DFT results

formula & system & method & remark & transition level above valence band of Si0.25Ge0.75 (+2/+1) [eV] & transition level above valence band of Si0.25Ge0.75 (+2/0) [eV] \\
\hline
vacant O site near the interface between SiO2 and relaxed Si0.25Ge0.75(001) & 2-coordinated site (all Si) in amorphous SiO2, 1.5 Å away from interface 1 & TASK & one site in one model; one charge is only metastable; not converged with the cell's size; the same calculation in HSE06 missed its lab check & -0.72 & -1.56 \\